Computed values

Calculations on the ordered Ba0.5Sr0.5F2(100) surface (P4/nmm) (4.2 Å film) with PBE (remark: doubtful: it includes the strain energy of another functional's geometry) yield a surface energy per unit area of 0.4 J/m2. Calculations on the ordered Zr0.5Ti0.5O2(110) surface (Pmc2_1) (7.1 Å film) with PBE yield a conduction band minimum below the vacuum level of 4.1 eV. Calculations on the orthorhombic Ag3Sn(100) surface (7.2 Å film) with r2SCAN yield a DOS within ~0.2 eV of E_F of 0.284 states/eV per atom. Calculations on the hcp copper(0001) surface (12.3 Å film) with r2SCAN yield a DOS within ~0.2 eV of E_F of 0.324 states/eV per atom. Calculations on the (100) surface of LiInO2 (I41/amd) (10.8 Å film) with PBE+rVV10L yield a conduction band minimum below the vacuum level of 3.6 eV. With PBE+D3(BJ), we obtain for a neutral S-on-Se antisite (next to 3 W) in NbW3S5Se3 (Cm) (24-atom cell) (remark: doubtful) a DOS within ~0.4 eV of E_F of 0.254 states/eV per atom. With PBE, we obtain for the Mo3MnAl2(110) surface (P4mm) (8.7 Å film) (remark: doubtful) a vacuum work function of 4.5 eV. Calculations on Al3As2P (I-4m2) with PBEsol (remark: doubtful) yield a m_e* of 0.32 m0. With PBE+D3(BJ), we obtain for a neutral Hf vacancy (VHf) in Hf2ZrSe6 (R-3) (36-atom cell) (remark: doubtful: the moment doesn't fit the electron count, so bands are partly filled on this k-mesh) a net spin magnetization integrated over the cell of 0.802 Bohr magnetons and a maximum site-projected spin moment of 0.065 Bohr magnetons. In the lab, B2O3 (amorphous) shows a formation enthalpy of -297.6 kcal/mol (298 K, glass). Calculations on B2O3 (boric oxide) (R-3c) with rev-vdW-DF2 yield a ΔE_f of -2.5 eV atom⁻¹. When unstrained Cu2HgGeS4 (high-temperature orthorhombic, Pmn21) is measured, the band gap is 1.6 eV. Calculations on stannite Cu2HgGeS4 (I-42m) (under +1.5% of biaxial strain in the (001) plane) with HSE06+D3(BJ)-ATM (remark: doubtful) yield a computed widest band gap in the vicinity of the Fermi level of 0.858 eV and a computed ε(lowest unoccupied) − ε(highest occupied) of 0.858 eV. With PW91, we obtain for a Co dopant on an Ag site (CoAg) in AgIn3 (P6_3/mmc) (1 in 6) (remark: doubtful: it includes the strain energy of another functional's geometry) a ΔE_sub of 1.1 eV.